Calculated properties

Compound; Case; Functional; Remark; net Rh gain per ALD cycle at a substrate temperature of 200 °C [atoms/nm²]
thermal ALD of Rh on Rh(111) from Rh(EtCp)(chd), then NH3, then H2; doses: 10 Pa for 2 s then 100 Pa for 10 s then 100 Pa for 10 s, with 5 s purges, chd: 1,3-cyclohexadiene; a mean-field microkinetic model on rev-vdW-DF2 (worse than guessing on published processes); "this model missed its lab check; the model has no sink for the precursor's carbon, so any that stays limits growth; no growth of Rh, with solid C favoured; that may be false, as this functional puts deposition too far uphill; not yet steady"; 0.037